formula, case, theory, remark, result
aqueous cleavage of the Si-P bond of SiH2(OH)-PH2 (a cluster model of phosphorus-doped silicon) by HF with H3O⁺, "3 further explicit waters, etchant at 1 mol/L, its parts already together, associative path", PBE0-D3(BJ)/SMD//B3LYP-D4, this method missed its lab check, "Gibbs energy of the reactant complex relative to the separated reactants (25 °C) 20.8 kJ/mol; Gibbs energy of the first transition state relative to the separated reactants (Si-F forms and 2 H transfers, 25 °C) 51.0 kJ/mol; Gibbs energy of the first intermediate relative to the separated reactants (adduct, 25 °C) 17.5 kJ/mol; Gibbs energy of the second transition state relative to the separated reactants (H transfer, 25 °C) 42.9 kJ/mol; Gibbs energy of the second intermediate relative to the separated reactants (adduct, 25 °C) 15.7 kJ/mol; Gibbs energy of the third intermediate relative to the separated reactants (adduct, 25 °C) 4.4 kJ/mol"
hydrolysis of Si(GeH₃)₂(OH)–GeH₃ (a cluster mimicking SiGe) at the Si–Ge bond promoted by NH₃(aq), "3 further explicit waters, etchant at 1 mol/L, direct path with no adduct", ωB97M-V/C-PCM//B3LYP-D4, this method missed its lab check, "Gibbs energy of the reactant complex relative to the separated reactants (25 °C) 17.0 kJ/mol; Gibbs energy of the first transition state relative to the separated reactants (Si-O forms, Si-Ge breaks and H transfer, 25 °C) 54.2 kJ/mol; Gibbs energy of the intermediate relative to the separated reactants (with the bond broken and a new group on the center, 25 °C) 17.0 kJ/mol; Gibbs energy of the second transition state relative to the separated reactants (H transfer, 25 °C) 29.1 kJ/mol; Gibbs energy of the product complex relative to the separated reactants (25 °C) -51.3 kJ/mol"
the aqueous cleavage of the Ge-Si bond of Ge(SiH3)(OH)2-SiH3 (a cluster model of SiGe) by OH⁻, "no further explicit waters, etchant at 1 mol/L, associative path", ωB97M-V/SMD//B3LYP-D4, "this method missed its lab check; with so few waters the separated reactants lie too high, so the etchant seems too reactive", "Gibbs energy of the reactant complex relative to the separated reactants (25 °C) -24.8 kJ/mol; Gibbs energy of the first transition state relative to the separated reactants (Ge-O forms and H transfer, 25 °C) 3.6 kJ/mol; Gibbs energy of the first intermediate relative to the separated reactants (adduct, 25 °C) -20.3 kJ/mol; Gibbs energy of the second transition state relative to the separated reactants (Ge-Si breaks, 25 °C) 13.2 kJ/mol; Gibbs energy of the second intermediate relative to the separated reactants (with the bond broken and a new group on the center, 25 °C) 10.0 kJ/mol; Gibbs energy of the third transition state relative to the separated reactants (H transfer, 25 °C) 27.0 kJ/mol"
cleavage of the Ge-H bond of GeH₂(SiH₃)-H (a cluster model of SiGe) by HF₂⁻ with NH₄⁺ in aqueous solution, "3 further explicit waters, etchant at 1 mol/L, its parts already together, direct path with no adduct", ωB97M-V/C-PCM//B3LYP-D4, this method missed its lab check, "Gibbs energy of the reactant complex relative to the separated reactants (25 °C) 38.0 kJ/mol; Gibbs energy of the transition state relative to the separated reactants (Ge-F forms, Ge-H breaks and H transfer, 25 °C) 134.2 kJ/mol; Gibbs energy of the product complex relative to the separated reactants (25 °C) 21.6 kJ/mol"
aqueous Si(OH)₃-F + H2O reaction (Si-F cleavage), "2 further explicit waters, in pure water, associative path", DLPNO-CCSD(T)/CBS//B3LYP-D4 plus ωB97M-V/SMD solvation, this method missed its lab check, "Gibbs energy of the reactant complex relative to the separated reactants (25 °C) 10.4 kJ/mol; Gibbs energy of the first transition state relative to the separated reactants (Si-O forms, 25 °C) 43.7 kJ/mol; Gibbs energy of the first intermediate relative to the separated reactants (adduct, 25 °C) 43.6 kJ/mol; Gibbs energy of the second intermediate relative to the separated reactants (adduct, 25 °C) 77.6 kJ/mol; Gibbs energy of the third transition state relative to the separated reactants (Si-F breaks and 2 H transfers, 25 °C) 91.5 kJ/mol; Gibbs energy of the product complex relative to the separated reactants (25 °C) 43.8 kJ/mol"
the aqueous cleavage of the Sn-O bond of Sn(CH3)(OH)2-OSn(OH)2CH3 (a cluster model of a tin-oxo resist) by HF2⁻, "3 further explicit waters, etchant at 1 mol/L, a path on which the metal first binds the new group", PBE0-D3(BJ)/SMD//B3LYP-D4, "this method missed its lab check; includes the metal's uptake of water; the metal may hold too few waters; forms with a further bridge, which can be much lower, were left out", "Gibbs energy of the reactant complex relative to the separated reactants (25 °C) 9.1 kJ/mol; Gibbs energy of the first intermediate relative to the separated reactants (with the bond whole and a new group other than water on the metal, 25 °C) -30.5 kJ/mol; Gibbs energy of the second transition state relative to the separated reactants (Sn-F forms, 25 °C) -4.7 kJ/mol; Gibbs energy of the third transition state relative to the separated reactants (Sn-O breaks, 25 °C) -18.6 kJ/mol"
wet-chemical oxidation of the silicon–germanium bond in Si(OH)₃–Ge(GeH₃)₃ (SiGe cluster model) by aqueous peracetic acid, "3 further explicit waters, etchant at 1 mol/L, multistep oxidation", ωB97M-V/SMD//B3LYP-D4, this method missed its lab check, "Gibbs energy of the reactant complex relative to the separated reactants (25 °C) 12.6 kJ/mol; Gibbs energy of the first transition state relative to the separated reactants (Si-O forms and H transfer, 25 °C) 68.2 kJ/mol; Gibbs energy of the first intermediate relative to the separated reactants (adduct, 25 °C) 64.8 kJ/mol; Gibbs energy of the second intermediate relative to the separated reactants (adduct, 25 °C) 37.6 kJ/mol; Gibbs energy of the third transition state relative to the separated reactants (Ge-O forms, Si-Ge breaks, O-O breaks and H transfer, 25 °C) 68.4 kJ/mol; Gibbs energy of the product complex relative to the separated reactants (25 °C) -453.7 kJ/mol"
Si–N bond cleavage by aqueous OH⁻ in the silicon nitride cluster model Si(OH)₃-NHSiF₃, "3 further explicit waters, etchant at 1 mol/L, associative path", ωB97M-V/C-PCM//B3LYP-D4, this method missed its lab check, "Gibbs energy of the reactant complex relative to the separated reactants (25 °C) -26.9 kJ/mol; Gibbs energy of the first transition state relative to the separated reactants (Si-O forms and H transfer, 25 °C) 28.6 kJ/mol; Gibbs energy of the intermediate relative to the separated reactants (adduct, 25 °C) -3.7 kJ/mol; Gibbs energy of the product complex relative to the separated reactants (25 °C) -43.3 kJ/mol"
aqueous cleavage of the Si-O bond of Si(C(CH3)3)(CH3)2-OSiH3 (a cluster model of a silylated oxide or low-k film) by HF, "3 further explicit waters, etchant at 1 mol/L, direct path with no adduct", PBE0-D3(BJ)/SMD//B3LYP-D4, this method missed its lab check, "Gibbs energy of the reactant complex relative to the separated reactants (25 °C) 23.0 kJ/mol; Gibbs energy of the transition state relative to the separated reactants (Si-F forms, Si-O breaks and 4 H transfers, 25 °C) 123.9 kJ/mol; Gibbs energy of the product complex relative to the separated reactants (25 °C) 13.8 kJ/mol"
"aqueous oxidation of the Si-H bond of SiH-H on an edge of a ten-atom cage cut from silicon and capped with H, as on a (100) face (a cluster model of silicon) by H2SO5", "3 further explicit waters, etchant at 1 mol/L, its parts already together, one-step oxidation", r2SCAN-D4/SMD//B3LYP-D4, this method missed its lab check, "Gibbs energy of the reactant complex relative to the separated reactants (25 °C) 32.5 kJ/mol; Gibbs energy of the transition state relative to the separated reactants (Si-O forms, H-O forms, Si-H breaks, O-O breaks and H transfer, 25 °C) 76.2 kJ/mol; Gibbs energy of the product complex relative to the separated reactants (25 °C) -391.3 kJ/mol"
aqueous cleavage of the Si-O bond of the silicon oxynitride cluster model Si(NH₂)₃-OSiH₃ by two HF, "3 further explicit waters, etchant at 1 mol/L, its parts already together, associative path", ωB97M-V/C-PCM//B3LYP-D4, this method missed its lab check, "Gibbs energy of the reactant complex relative to the separated reactants (25 °C) 1.5 kJ/mol; Gibbs energy of the first transition state relative to the separated reactants (Si-F forms and H transfer, 25 °C) 9.9 kJ/mol; Gibbs energy of the first intermediate relative to the separated reactants (adduct, 25 °C) -45.7 kJ/mol; Gibbs energy of the second transition state relative to the separated reactants (H transfer, 25 °C) -35.1 kJ/mol; Gibbs energy of the second intermediate relative to the separated reactants (adduct, 25 °C) -65.4 kJ/mol; Gibbs energy of the third transition state relative to the separated reactants (Si-F forms, 25 °C) -37.9 kJ/mol"
aqueous-phase hydrolysis of the Zr-O linkage by water in the Zr(OH)₃-OZr(OH)₃ cluster representing ZrO₂, "4 further explicit waters, in pure water, hydrolysis", r2SCAN-D4/SMD//B3LYP-D4, "this method missed its lab check; includes the metal's uptake of water; the metal may hold too few waters; forms with a further bridge, which can be much lower, were left out", "Gibbs energy of the reactant complex relative to the separated reactants (25 °C) -87.4 kJ/mol; Gibbs energy of the transition state relative to the separated reactants (Zr-O breaks, 25 °C) -42.0 kJ/mol; Gibbs energy of the product complex relative to the separated reactants (25 °C) -66.9 kJ/mol"
the aqueous oxidation of the Si-Si bond of SiH3-SiH3 (a cluster model of silicon) by H2O2 with HCl, "3 further explicit waters, etchant at 1 mol/L, its parts already together, multistep oxidation", ωB97M-V/C-PCM//B3LYP-D4, this method missed its lab check, "Gibbs energy of the reactant complex relative to the separated reactants (25 °C) 38.9 kJ/mol; Gibbs energy of the intermediate relative to the separated reactants (adduct, 25 °C) 143.8 kJ/mol; Gibbs energy of the product complex relative to the separated reactants (25 °C) -484.5 kJ/mol"
OH⁻-mediated Si–Si scission of SiH₃-SiH₃ (a cluster representing silicon) in aqueous medium, "2 further explicit waters, etchant at 1 mol/L, associative path", ωB97M-V/SMD//B3LYP-D4, this method missed its lab check, "Gibbs energy of the reactant complex relative to the separated reactants (25 °C) 28.6 kJ/mol; Gibbs energy of the first transition state relative to the separated reactants (Si-O forms, 25 °C) 37.6 kJ/mol; Gibbs energy of the first intermediate relative to the separated reactants (adduct, 25 °C) 25.0 kJ/mol; Gibbs energy of the second intermediate relative to the separated reactants (with the bond broken and a new group on the center, 25 °C) 10.5 kJ/mol; Gibbs energy of the third transition state relative to the separated reactants (H transfer, 25 °C) 13.5 kJ/mol; Gibbs energy of the product complex relative to the separated reactants (25 °C) -86.3 kJ/mol"
Si–N bond-breaking reaction between HF and SiF₃-NHSiH₃ (silicon nitride in the cluster approximation) under aqueous conditions, "no further explicit waters, etchant at 1 mol/L, associative path", r2SCAN-D4/SMD//B3LYP-D4, this method missed its lab check, "Gibbs energy of the reactant complex relative to the separated reactants (25 °C) 17.6 kJ/mol; Gibbs energy of the first transition state relative to the separated reactants (Si-F forms and H transfer, 25 °C) 71.3 kJ/mol; Gibbs energy of the intermediate relative to the separated reactants (adduct, 25 °C) -58.8 kJ/mol; Gibbs energy of the product complex relative to the separated reactants (25 °C) -22.8 kJ/mol"
"Si-C scission of SiF₃-CH₂Cl by HF₂⁻ in water, modelling a low-k film before or after plasma exposure", "3 further explicit waters, etchant at 1 mol/L, associative path", r2SCAN-D4/SMD//B3LYP-D4, this method missed its lab check, "Gibbs energy of the reactant complex relative to the separated reactants (25 °C) 24.6 kJ/mol; Gibbs energy of the first intermediate relative to the separated reactants (adduct, 25 °C) -19.8 kJ/mol; Gibbs energy of the second transition state relative to the separated reactants (Si-F forms and H transfer, 25 °C) -2.0 kJ/mol; Gibbs energy of the second intermediate relative to the separated reactants (adduct, 25 °C) -17.2 kJ/mol; Gibbs energy of the third transition state relative to the separated reactants (Si-C breaks and 2 H transfers, 25 °C) 55.6 kJ/mol; Gibbs energy of the product complex relative to the separated reactants (25 °C) -151.2 kJ/mol"
"aqueous cleavage of the In-O bond of In(OH)2(H2O)-OSn(OH)3 (a cluster model of an oxide of In, Ga, Zn or Sn, such as IGZO or ITO) by H2O2 (keeping its O-O bond)", "3 further explicit waters, etchant at 1 mol/L, a path on which the metal first binds the new group", LC-ωPBE-D3(BJ)/SMD//B3LYP-D4, "this method missed its lab check; includes the metal's uptake of water; the metal may hold too few waters; forms with a further bridge, which can be much lower, were left out", "Gibbs energy of the reactant complex relative to the separated reactants (25 °C) -88.2 kJ/mol; Gibbs energy of the first transition state relative to the separated reactants (In-O forms, 25 °C) -58.9 kJ/mol; Gibbs energy of the intermediate relative to the separated reactants (with the bond whole and a new group other than water on the metal, 25 °C) -83.1 kJ/mol; Gibbs energy of the second transition state relative to the separated reactants (In-O breaks, 25 °C) -35.8 kJ/mol; Gibbs energy of the product complex relative to the separated reactants (25 °C) -53.5 kJ/mol"
the aqueous cleavage of the Hf-O bond of HfF3-OHf(OH)3 (a cluster model of HfO2) by H2O2 (keeping its O-O bond), "3 further explicit waters, etchant at 1 mol/L, a path on which the metal first binds the new group", LC-ωPBE-D3(BJ)/SMD//B3LYP-D4, "this method missed its lab check; includes the metal's uptake of water; the metal may hold too few waters; forms with a further bridge, which can be much lower, were left out", "Gibbs energy of the reactant complex relative to the separated reactants (25 °C) -101.4 kJ/mol; Gibbs energy of the first transition state relative to the separated reactants (Hf-O forms, 25 °C) -78.5 kJ/mol; Gibbs energy of the first intermediate relative to the separated reactants (with the bond whole and a new group other than water on the metal, 25 °C) -118.3 kJ/mol; Gibbs energy of the second transition state relative to the separated reactants (H transfer, 25 °C) -119.6 kJ/mol; Gibbs energy of the second intermediate relative to the separated reactants (with the bond whole and a new group other than water on the metal, 25 °C) -135.3 kJ/mol; Gibbs energy of the third intermediate relative to the separated reactants (with the bond whole and a new group other than water on the metal, 25 °C) -128.1 kJ/mol"
aqueous cleavage of the Si-O bond of Si(OH)F2-OH by F⁻ with NH4⁺, "3 further explicit waters, etchant at 1 mol/L, its parts already together, associative path", ωB97M-V/SMD//B3LYP-D4, this method missed its lab check, "Gibbs energy of the reactant complex relative to the separated reactants (25 °C) 2.0 kJ/mol; Gibbs energy of the first transition state relative to the separated reactants (Si-F forms, 25 °C) 19.4 kJ/mol; Gibbs energy of the first intermediate relative to the separated reactants (adduct, 25 °C) -14.9 kJ/mol; Gibbs energy of the second intermediate relative to the separated reactants (adduct, 25 °C) 35.7 kJ/mol; Gibbs energy of the third transition state relative to the separated reactants (Si-O breaks and H transfer, 25 °C) 40.6 kJ/mol; Gibbs energy of the product complex relative to the separated reactants (25 °C) 12.8 kJ/mol"
aqueous cleavage of the Si-O bond of SiH(SiH3)2-OH (a cluster model of silicon) by water (helped by H3PO4), "3 further explicit waters, etchant at 1 mol/L, associative path", ωB97M-V/SMD//B3LYP-D4, this method missed its lab check, "Gibbs energy of the reactant complex relative to the separated reactants (25 °C) 13.0 kJ/mol; Gibbs energy of the first transition state relative to the separated reactants (Si-O forms and H transfer, 25 °C) 60.6 kJ/mol; Gibbs energy of the intermediate relative to the separated reactants (adduct, 25 °C) 60.4 kJ/mol; Gibbs energy of the product complex relative to the separated reactants (25 °C) 20.9 kJ/mol"
the aqueous cleavage of the Si-O bond of Si(CH3)(OH)2-OSiH3 (a cluster model of a low-k organosilicate) by acid hydrolysis with H3O⁺, "no further explicit waters, etchant at 1 mol/L, associative path", PBE0-D3(BJ)/SMD//B3LYP-D4, "this method missed its lab check; with so few waters the separated reactants lie too high, so the etchant seems too reactive", "Gibbs energy of the reactant complex relative to the separated reactants (25 °C) -16.2 kJ/mol; Gibbs energy of the first transition state relative to the separated reactants (Si-O forms, 25 °C) 63.8 kJ/mol; Gibbs energy of the intermediate relative to the separated reactants (adduct, 25 °C) 52.4 kJ/mol; Gibbs energy of the second transition state relative to the separated reactants (Si-O breaks, 25 °C) 56.3 kJ/mol; Gibbs energy of the product complex relative to the separated reactants (25 °C) 16.4 kJ/mol"
aqueous Hf-O scission with OH⁻ as the etching species (HfF₃-OHf(OH)₃ cluster for HfO₂), "3 further explicit waters, etchant at 1 mol/L, hydrolysis", ωB97M-V/C-PCM//B3LYP-D4, "this method missed its lab check; includes the metal's uptake of water; the metal may hold too few waters; forms with a further bridge, which can be much lower, were left out", "Gibbs energy of the reactant complex relative to the separated reactants (25 °C) -259.3 kJ/mol; Gibbs energy of the transition state relative to the separated reactants (Hf-O breaks, 25 °C) -179.7 kJ/mol; Gibbs energy of the product complex relative to the separated reactants (25 °C) -200.5 kJ/mol"
"Si-C scission of Si(OH)₃-CH₂OH by HF₂⁻ in water, modelling a low-k film before or after plasma exposure", "3 further explicit waters, etchant at 1 mol/L, associative path", r2SCAN-D4/SMD//B3LYP-D4, this method missed its lab check, Gibbs energy of the reactant complex relative to the separated reactants (25 °C) 0.4 kJ/mol
the aqueous cleavage of the Ti-O bond of Ti(OH)3-OSi(OH)3 (a cluster model of a silicate of Ti) by H2O2 (keeping its O-O bond), "3 further explicit waters, etchant at 1 mol/L, a path on which the metal first binds the new group", r2SCAN-D4/SMD//B3LYP-D4, "this method missed its lab check; includes the metal's uptake of water; the metal may hold too few waters; forms with a further bridge, which can be much lower, were left out", "Gibbs energy of the reactant complex relative to the separated reactants (25 °C) -2.3 kJ/mol; Gibbs energy of the first transition state relative to the separated reactants (Ti-O forms, 25 °C) 2.9 kJ/mol; Gibbs energy of the first intermediate relative to the separated reactants (with the bond whole and a new group other than water on the metal, 25 °C) -6.8 kJ/mol; Gibbs energy of the second transition state relative to the separated reactants (H transfer, 25 °C) 4.5 kJ/mol; Gibbs energy of the second intermediate relative to the separated reactants (with the bond whole and a new group other than water on the metal, 25 °C) -30.9 kJ/mol; Gibbs energy of the third transition state relative to the separated reactants (H transfer, 25 °C) -27.7 kJ/mol"
"aqueous Ge-Ge bond cleavage of Ge(OH)-Ge by HF₂⁻, ten-atom germanium cage capped with H, corner site, as on the (111) face (cluster model)", "3 further explicit waters, etchant at 1 mol/L, associative path", ωB97M-V/SMD//B3LYP-D4, this method missed its lab check, "Gibbs energy of the reactant complex relative to the separated reactants (25 °C) 20.9 kJ/mol; Gibbs energy of the first transition state relative to the separated reactants (Ge-F forms and H transfer, 25 °C) 95.5 kJ/mol; Gibbs energy of the first intermediate relative to the separated reactants (adduct, 25 °C) 93.3 kJ/mol; Gibbs energy of the second intermediate relative to the separated reactants (with the bond broken and a new group on the center, 25 °C) 107.2 kJ/mol; Gibbs energy of the third intermediate relative to the separated reactants (with the bond broken and a new group on the center, 25 °C) 130.5 kJ/mol; Gibbs energy of the product complex relative to the separated reactants (25 °C) 19.7 kJ/mol"
HF₂⁻/NH₄⁺ etching of the Ge-H bond of GeH₃-H in water, "3 further explicit waters, etchant at 1 mol/L, its parts already together, direct path with no adduct", LC-ωPBE-D3(BJ)/SMD//B3LYP-D4, this method missed its lab check, "Gibbs energy of the reactant complex relative to the separated reactants (25 °C) 28.5 kJ/mol; Gibbs energy of the transition state relative to the separated reactants (Ge-F forms, Ge-H breaks and H transfer, 25 °C) 130.9 kJ/mol; Gibbs energy of the product complex relative to the separated reactants (25 °C) 20.4 kJ/mol"
Si-O bond breaking by F⁻(aq) in SiO₂ modeled as a Si(OH)₂F-OSi(OH)₃ cluster, "4 further explicit waters, etchant at 1 mol/L, associative path", PBE0-D3(BJ)/SMD//B3LYP-D4, this method missed its lab check, "Gibbs energy of the reactant complex relative to the separated reactants (25 °C) -21.4 kJ/mol; Gibbs energy of the first transition state relative to the separated reactants (Si-F forms, 25 °C) 12.2 kJ/mol; Gibbs energy of the intermediate relative to the separated reactants (adduct, 25 °C) -12.6 kJ/mol; Gibbs energy of the second transition state relative to the separated reactants (Si-O breaks, 25 °C) 44.3 kJ/mol; Gibbs energy of the product complex relative to the separated reactants (25 °C) -3.2 kJ/mol"
oxidation of the Si–Ge bond in the SiGe cluster model Si(GeH₃)(OH)₂-GeH₃ by H₂O₂ in aqueous solution, "4 further explicit waters, etchant at 1 mol/L, multistep oxidation", r2SCAN-D4/SMD//B3LYP-D4, this method missed its lab check, "Gibbs energy of the reactant complex relative to the separated reactants (25 °C) 8.3 kJ/mol; Gibbs energy of the first transition state relative to the separated reactants (Si-O forms and H transfer, 25 °C) 52.3 kJ/mol; Gibbs energy of the intermediate relative to the separated reactants (adduct, 25 °C) 48.7 kJ/mol; Gibbs energy of the second transition state relative to the separated reactants (Ge-O forms, Si-Ge breaks, O-O breaks and 2 H transfers, 25 °C) 34.9 kJ/mol; Gibbs energy of the product complex relative to the separated reactants (25 °C) -452.1 kJ/mol"
aqueous-phase F⁻ + SiF₃-SiF₃ step cleaving the Si-Si bond (cluster representation of silicon), "3 further explicit waters, etchant at 1 mol/L, associative path", ωB97M-V/SMD//B3LYP-D4, this method missed its lab check, "Gibbs energy of the reactant complex relative to the separated reactants (25 °C) 8.9 kJ/mol; Gibbs energy of the first intermediate relative to the separated reactants (adduct, 25 °C) -49.4 kJ/mol; Gibbs energy of the second transition state relative to the separated reactants (Si-F forms and 3 H transfers, 25 °C) -34.0 kJ/mol; Gibbs energy of the second intermediate relative to the separated reactants (adduct, 25 °C) -80.6 kJ/mol; Gibbs energy of the third transition state relative to the separated reactants (Si-Si breaks, 25 °C) -37.6 kJ/mol; Gibbs energy of the third intermediate relative to the separated reactants (with the bond broken and a new group on the center, 25 °C) -52.3 kJ/mol"
aqueous Sn-O scission with HF₂⁻ as the etching species (Sn(OH)₃-OSn(OH)₃ cluster for SnO₂), "6 further explicit waters, etchant at 1 mol/L, a path on which the metal first binds the new group", ωB97M-V/SMD//B3LYP-D4, "this method missed its lab check; includes the metal's uptake of water; the metal may hold too few waters; forms with a further bridge, which can be much lower, were left out", "Gibbs energy of the reactant complex relative to the separated reactants (25 °C) -120.5 kJ/mol; Gibbs energy of the first transition state relative to the separated reactants (Sn-F forms and H transfer, 25 °C) -72.1 kJ/mol; Gibbs energy of the first intermediate relative to the separated reactants (with the bond whole and a new group other than water on the metal, 25 °C) -137.4 kJ/mol; Gibbs energy of the second transition state relative to the separated reactants (Sn-F forms, 25 °C) -96.1 kJ/mol; Gibbs energy of the second intermediate relative to the separated reactants (with the bond whole and a new group other than water on the metal, 25 °C) -164.4 kJ/mol; Gibbs energy of the third transition state relative to the separated reactants (H transfer, 25 °C) -104.3 kJ/mol"
"bond-breaking attack by aqueous F⁻, with NH₄⁺ present, on the Si–O bond of the low-k SiOCH model cluster Si(CH₃)₂(OH)–OSi(OH)₃", "3 further explicit waters, etchant at 1 mol/L, its parts already together, associative path", LC-ωPBE-D3(BJ)/SMD//B3LYP-D4, this method missed its lab check, "Gibbs energy of the reactant complex relative to the separated reactants (25 °C) 7.4 kJ/mol; Gibbs energy of the first transition state relative to the separated reactants (Si-F forms, 25 °C) 76.7 kJ/mol; Gibbs energy of the intermediate relative to the separated reactants (adduct, 25 °C) 55.6 kJ/mol; Gibbs energy of the second transition state relative to the separated reactants (Si-O breaks and H transfer, 25 °C) 75.2 kJ/mol; Gibbs energy of the product complex relative to the separated reactants (25 °C) 37.3 kJ/mol"
"aqueous cleavage of the Ga-O bond of Ga(OH)2(H2O)-OIn(OH)2(H2O) (a cluster model of an oxide of In, Ga, Zn or Sn, such as IGZO or ITO) by HF with H3O⁺", "3 further explicit waters, etchant at 1 mol/L, its parts already together, a path on which the metal first binds the new group", ωB97M-V/C-PCM//B3LYP-D4, "this method missed its lab check; includes the metal's uptake of water; the metal may hold too few waters; forms with a further bridge, which can be much lower, were left out", "Gibbs energy of the reactant complex relative to the separated reactants (25 °C) -129.9 kJ/mol; Gibbs energy of the first transition state relative to the separated reactants (Ga-F forms, 25 °C) -100.6 kJ/mol; Gibbs energy of the intermediate relative to the separated reactants (with the bond whole and a new group other than water on the metal, 25 °C) -138.7 kJ/mol; Gibbs energy of the second transition state relative to the separated reactants (Ga-O breaks, 25 °C) -101.2 kJ/mol; Gibbs energy of the product complex relative to the separated reactants (25 °C) -130.4 kJ/mol"